Simulation summary

zinc-blende gallium monoarsenide [F4̄3m], (Si_Ga + Va_Ga) complex, charge -1, spin 1/2, about C1 symmetry, nucleus: Ga with 4 As at 2.46 to 2.49 Å, 5.87 Å from the atom with the most spin / HSE06 (remark: the isotropic part lacks core polarization) / ⁶⁹Ga principal hyperfine coupling constant (smallest in magnitude) 34.2 MHz / gallium-69 hyperfine parameter along the principal axis of second-strongest coupling 35.4 MHz / largest-magnitude principal value of the ⁶⁹Ga hyperfine tensor 59.9 MHz
SiH3(NMe2) adsorbed on amorphous Si3N4 with 4.3 F and 4.3 NH per nm², adsorbed as the whole molecule, 0.86 per square nanometre / HSE06-D3//r2SCAN+rVV10 (remark: not checked against measurements; one small patch, and a learned potential made the glass; the surface is metastable, as it has a lower form) / adsorption energy E_ads (negative = exothermic) -0.76 eV
Si₂H₆* → SiH₃SiH₂* + H* step on a CoSi(100) slab with Co/Si termination and 3.2 Me-amd per nm² already adsorbed, 1.56 nm² cell, Me-amd: N,N'-dimethylacetamidinate / rev-vdW-DF2 (remark: this method missed its lab check on clean surfaces' barriers; the layer has a lower arrangement that the search missed) / transition-state energy referenced to the vapor-phase reactant -0.86 eV
hexagonal molybdenum monocarbide (MoC) [P6̄m2], Mnᵢ migration / optB86b-vdW on r2SCAN geometries (remark: not checked against measurements) / barrier to migration parallel to the (001) plane 1.47 eV / Em (3D), upper bound 3.28 eV / transition-state solution energy of Mn, highest saddle, vs. elemental bulk Mn 7.15 eV
tetragonal ordered In₀.₅Al₀.₅P [P4̄m2], Tiᵢ center / HSE06 (remark: a lower state may be missing; this method missed its lab check on levels) / zero-phonon energy for electron capture at a centre of charge +2 1.38 eV / relaxation energy for electron capture in charge state +2 0.63 eV / emission peak energy for radiative electron capture in charge state +2 0.75 eV / PL FWHM (300 K, electron capture, initial charge +2) 0.43 eV
pristine W(110), surface W atom (bonded to H and 10 W, and to B of the adsorbate; level with the adsorbate-free surface's top heavy atom; one of 3 alike) beside the adsorbed product of the step BH3 → BH2* + H*, areal coverage of 0.88 per square nanometer / PBEsol ΔSCF on r2SCAN+rVV10 geometries (remark: its lab check passed, but had no case like this; the product may have lower forms) / W 4f7/2 core-level binding energy relative to EF (calibrated against one experimental peak) 31.29 eV / W 4f7/2 binding energy shift relative to the substrate peak -0.10 eV
amorphous InGaZnO_x (In/Ga/Zn molar ratio 1/2/1), In atom (bonded to 6 O at 2.05 to 2.30 Å), sample 7, generated by quenching, no defect introduced / HSE06 on r2SCAN geometries (remark: such values missed their lab check, which had only other elements; a learned potential made the glass) / nuclear quadrupole interaction constant C_Q(¹¹⁵In) -217 MHz
hydrogenated amorphous silicon (a-Si:H) containing 10% hydrogen (H₁₂Si₁₀₈ supercell), reaction Si-H + NH3 → Si-NH2 + H2 of one molecule with one Si-H bond, one typical site, bond length 1.5 Å, first shell of attacked Si: H 1.50 Å, Si 2.35 Å, Si 2.36 Å, Si 2.36 Å, first shell of leaving H: 1 Si / r2SCAN on r2SCAN+rVV10 geometries (remark: the same calculation in r2SCAN+rVV10 missed its lab check on reaction energies; a learned potential made the glass; some cells of the glass have a lower form) / ΔE_rxn (vs. free molecule + empty glass, by-product removed to the gas phase, negative = favourable) 0.16 eV
4H-SiC [P63mc], F on C's site next to vanadium (V, which isn't a vacancy) on Si's site, 4H polytype, charge +1, spin 3/2, on the hexagonal site of C and the quasi-cubic site of Si, about C1 symmetry, nucleus: Si with 4 C at 1.85 to 1.89 Å, 3.16 Å from the atom with the most spin / HSE06 (remark: this charge is never the stable one; a state with opposed spins is lower; the ground state is unsure; the isotropic part lacks core polarization) / isotropic hyperfine constant a(²⁹Si) -10.6 MHz / silicon-29 dipolar hyperfine coupling constant (A∥ − A_iso)/2 -0.73 MHz
CoSi₂(111) (bare, Si-Co-Si termination), surface Co atom (bonded to 7 Si, and to W of the adsorbate; 0.4 Å below the adsorbate-free surface's top heavy atom) beside intact adsorbed WCl5, areal coverage of 0.91 per square nanometer / r2SCAN ΔSCF on r2SCAN+rVV10 geometries (remark: its lab check passed, but had no case like this; may be in another magnetic state; at best metastable, as a reacted form is lower) / Co 2p3/2 binding energy shift relative to the substrate peak -0.05 eV / initial-state part of BE(Co 2p3/2) − BE(substrate Co 2p3/2) 0.51 eV / Co 2p3/2 core-level shift from the substrate line (final-state part only) -0.56 eV
alpha-aluminium oxide [R3̄c], (N_O + Cuᵢ) complex, charge +1, spin 1/2, about C1 symmetry, nucleus: Cu with 1 N at 1.90 Å, 5 O at 1.96 to 2.05 Å and 2 Al at 2.22 to 2.25 Å, part of the defect and with the most spin / r2SCAN on HSE06 geometries (remark: not checked against measurements) / ⁶³Cu quadrupole coupling constant CQ -79.8 MHz
tetragonal HfAl₃ [I4/mmm], isolated 0.81 nm thick (101) slab, Al3Ti-type (D022), 9 atomic planes, Al termination on both sides, truncated 0.90 Å above the next Al layer, 300 K, transport direction [11̄1̄] / r2SCAN (remark: not checked against measurements; partly reconstructed from the ideal cut) / ballistic electrical conductance per unit transverse length 3.00 G₀/nm / ballistic conductance per unit cross-sectional area 0.288 ×10¹⁵ S/m² / ballistic conductance per unit area relative to bulk 0.595 / conductivity ratio σ/σ_bulk assuming equal, constant relaxation times 0.468